Computed values

| Compound | Symmetry | Case | Functional | G0W0-corrected r2SCAN minimum direct band gap [eV] | Lowest direct bandgap relative to the fundamental bandgap (one-shot GW from r2SCAN) [eV] | experiment |
|---|---|---|---|---|---|---|
| rhombohedral TiBaO3 | - | - | G0W0@r2SCAN | 4.65 | 0.40 | TiBaO3 (P4mm): smallest direct gap 3.05 eV (298 K, optical absorption) |
| SnTiS3 | Pnma | start: r²SCAN | G0W0@r2SCAN | 0.98 | 0.03 | - |
| perovskite SrHfS3 | Pnma | start: r²SCAN | G0W0@r2SCAN | 2.67 | 0.00 | - |
| BeSO4 | I-4 | - | G0W0@r2SCAN | 11.30 | 0.22 | - |